Task: estimate the r2SCAN+rVV10 result for a surface Si atom (bonded to H and 3 Si, and to Mo of the adsorbate; level with the adsorbate-free surface's top heavy atom) beside reacted MoO2Cl2 (split into Cl2MoO (on H and Si) and O (on Si)) on H–Si(111) (one Si–H bond per top-layer atom) (adsorption density 0.87 nm⁻²) (remark: other products may be lower).
Answer: Si–H bond length 1.69 angstrom, d_min(Si–Si) 2.31 angstrom, max. Si-Si bond distance 2.36 angstrom and r(Si_surf–Mo_ads) 2.61 angstrom